Calculations on the reaction [C7H17NO2Si]H* + Hf(NMe2)4 → [C7H17NO2Si]Hf(NMe2)3* + HNMe2 (Hf(NMe2)4 = tetrakis(dimethylamido)hafnium) at a full inhibitor layer of (3-aminopropyl)triethoxysilane (bound by APTES + H* → SiC7H18NO2* + C2H6O; 1.7 per nm²), less one molecule per cell, on amorphous HfO2 with 6.7 OH per 100 Å² of surface (supercell area of 1.19 nm²) with r2SCAN+rVV10 (remark: one patch of a glass that a learned potential made; the reference layer relaxed to a lower form) yield a shorter reacting H-N distance at the transition state of 1.23 Å, a d_long(H-N) of the reacting pairs at the TS of 1.42 Å, a shorter reacting Hf-N distance at the transition state of 2.19 Å and a d_long(Hf-N) of the reacting pairs at the TS of 3.11 Å.